DFT results

Calculations on Au3CuAg2 [C2/m] with DFT (PBEsol) yield a v_L (polycrystal) of 3.626 km s⁻¹, an isotropic aggregate V_S of 1.486 km s⁻¹ and a θ_D from elastic constants of 198.8 K.
Calculations on trigonal ZnMg₃Ge₂O₈ [No. 164] with HSE06+BSE yield an exciton binding energy (lowest direct state) of 0.613 eV and a BSE refractive index at 589 nm of 1.821.
Calculations on orthorhombic GeSiO₄ [No. 65] with DFT (PBEsol) yield an average volume per atom of 9 Å³/atom.
Calculations on tetragonal PbSn₄ [No. 87] with PBEsol+D3(BJ) (remark: doubtful) yield a density of states within about 0.2 eV of the Fermi energy of 0.457 states/eV per atom.